DFT results

- FePt2Au in P4/mmm, (110) face, slab thickness = 7.8 Å: PET-OMat-S (machine-learned potential) surface energy 1.67 J/m²
- NbW3S2Se6 in Imm2, W-site Ga (GaW) (next to 6 Se), 1 of 6 replaced: HSE06+D3(BJ) (remark: doubtful: it includes the strain energy of another functional's geometry) substitution energy 4.17 eV
- Sr2YAgSe4 in P2/m, neutral Y vacancy, 32-atom cell: DD-RSH-CAM (remark: doubtful: the moment doesn't fit the electron count, so bands are partly filled on this k-mesh) calculated widest gap near the Fermi level 1.600 eV, calculated gap between filled and empty levels 0.000 eV, net spin moment of the cell 1.5 μB, largest spin moment on one atom 0.217 μB
- ordered Ba0.5Sr0.5AuSn in Imm2: DFT (PBEsol) energy of formation -0.69 eV per atom
- SbP in R3m, sheet, 2 layers: r²SCAN+D3(BJ) cleavage energy 0.68 J/m²
- Sc3SiTe2 in C2/m, (010) face, slab thickness = 12.0 Å: SG4 (remark: doubtful: it includes the strain energy of another functional's geometry) surface energy 1.47 J/m²
- YNi2Zn4 in I4/mmm: DFT (PBEsol) volume 14.2 Å³ per atom
- BaNiCu2 in R3m, neutral Ni vacancy (VNi), 32 atoms per supercell: SOGGA density of states within about 0.4 eV of the Fermi level 0.598 states/eV per atom
- Ti4GaC2Se in P-6m2: rMS-RPBEl (remark: doubtful: it includes the strain energy of another functional's geometry) energy of formation -0.93 eV per atom
- ordered ZrS0.4Se1.6 in C2/m, neutral S vacancy (VS), 30 atoms per supercell: HSE06+D3(BJ) calculated widest gap near the Fermi level 1.168 eV, calculated gap between filled and empty levels 0.000 eV
- FePO4 in P-1, neutral O vacancy (VO) (site 3 of 4), supercell size: 36 atoms, reference: pure elements: hybrid DFT (HSE06) (remark: doubtful: it includes the strain energy of another functional's geometry) defect formation energy 4.42 eV
- ZrCuGa in P-6m2, Zr-site Hf (HfZr) (site 1 of 2), 1 of 12 replaced: DFT (r2SCAN) substitution energy 0.15 eV
- Ag2Cu5 in I4/mmm: DFT (PBEsol) energy of formation 0.05 eV per atom
- BaI2O6 in C2/c, Ba-site La (LaBa), 1 of 4 replaced: hybrid DFT (HSE06) calculated widest gap near the Fermi level 4.506 eV, calculated gap between filled and empty levels 0.000 eV
- LaIn3Bi2 in C2/c: DFT (r2SCAN) energy of formation -0.37 eV per atom
- h-GaTe, Ga-site C (CGa), 1 of 16 replaced: rVV10 density of states within about 0.4 eV of the Fermi level 0.109 states/eV per atom